Computed values

Compound; Symmetry; Theory; Cell volume per atom [A^3/atom]
Pd2AlSn3; Pn-3m; r2SCAN meta-GGA; 21
Sr2Ag3Al; Cm; r2SCAN+SOC; 25